Calculated properties

formula, system, theory, remark, result
reaction Ru(dmpd)* → Ru* + dmpd* on Ru(0001), "dmpd: 2,4-dimethylpentadienyl", optB88-vdW//rev-vdW-DF2, this method puts whole depositions too far uphill, ΔE_r (each adsorbed species calculated separately) -0.20 eV
the reaction H2* → 2 H* on Mo(321) precovered with 16.2 Si per nm², 1.11 nm² cell, rev-vdW-DF2, not checked against measurements, ΔE_r (each adsorbed species calculated separately) -0.26 eV
OSG network (SiCOH) of composition Si₃₀C₁₀O₅₅H₃₀ with a third as many CH3 groups as silicon atoms, "reaction Si-O + NH3 → Si-NH2 + H-O of one molecule with one Si-O bond, at one 1.62 Å bond picked as typical, with the attacked Si bonded to 4 O, and the leaving O to 2 Si at an angle of 137° to the bond", r2SCAN+rVV10, this method missed its lab check on reaction energies; the glass is a bond-switching model, product-state energy with the free molecule plus empty glass as the zero of energy (negative = more stable) 1.19 eV
transfer of a single chlorine atom from adsorbed Al(CH₃CH(CH₃)O)Cl₂ to the aluminum-terminated Al₃Ti(110) surface leaving adsorbed Al(CH₃CH(CH₃)O)Cl, -, RPBE//rev-vdW-DF2, this method puts whole depositions too far uphill, ΔE_r (each adsorbed species calculated separately) 0.16 eV